* (101) surface of α-cristobalite SiO2 with 4.9 Q³ silanols per nm², reaction O-AlMe2* + MeNH2 → O-AlMe(NHMe)* + CH4 (co-reactant's ligand exchange; following O-H* + AlMe3 → O-AlMe2* + CH4; the grafted Al is bonded to one O and one OH of the surface), lateral cell size 1.63 nm²: HSE06-D3(BJ)//r2SCAN+rVV10 with a ωB97M-V cluster correction (remark: not checked against measurements) energy of reaction with all products still adsorbed, relative to the isolated reactants -0.53 eV
* wurtzite GaN [P63mc], Mn on Ga's site next to a vacancy of Ga, in its lowest form at each charge: HSE (remark: the spin is unsure; not checked against measurements) lowest eigenvalue of the elastic dipole tensor in charge state 0 (positive for lattice expansion) 0.3 eV, median of the three elastic dipole tensor eigenvalues for the defect with charge 0 (positive when the crystal tends to expand) 5.0 eV, largest principal value of the elastic dipole tensor in charge state 0 (positive for lattice expansion) 6.3 eV
* elemental silicon [#227], cleavage fracture on a (111) plane decorated with P_Si substitutional defects, 3.9 P atoms/nm² (1 per 2 primitive surface cells), charge-neutral supercell, cleaved between atomic layers 2.36 Å apart: PBEsol on rescaled r2SCAN geometries (remark: not checked against measurements; may depend on the slab's thickness; less certain, as the guest may lift the face's reconstruction) change in relaxed cleavage energy per phosphorus atom (energy of segregation from the crystal to the cleaved surface, negative means embrittlement) -1.09 eV, relative shift of the relaxed separation work from the pure-crystal value -24.0 %, Griffith work of fracture after relaxation (both fracture surfaces together) 2.16 J m-2
* gaseous AsMe2(NEtMe), name: (ethylmethylamino)dimethylarsine: ωB97M-V without VV10//ωB97X-D3(BJ) (remark: not checked against measurements) static electronic polarizability (αxx + αyy + αzz)/3 15.6 Å3